Calculated properties

* Li2NbN2 (P-3m1): r2SCAN+D4 total magnetic moment per atom 0.00 μB per atom